DFT-PBEsol gives one Co adatom on the Cu(110) surface biaxially compressed by 1.5% (remark: the same calculation in r2SCAN+rVV10 missed its lab check on metal adatoms) an adatom binding energy relative to the free atom (negative = bound) of -4.120 eV.

RPBE gives one Mo adatom on the Al(111) surface biaxially compressed by 1.5% (remark: the same calculation in r2SCAN+rVV10 missed its lab check on metal adatoms; functionals disagree on its spin) an adatom binding energy relative to the free atom (negative = bound) of -2.632 eV.

r2SCAN+rVV10 predicts that an individual Zr atom on the (111) surface of Ir (remark: this method missed its lab check on metal adatoms) has an adatom binding energy relative to the free atom (negative = bound) of -7.747 eV.